Computed values

O12Sc6U (space group No. 148) by PBEsol+U -> lowest zone-center optical phonon frequency (negative if imaginary) 136.2 cm⁻¹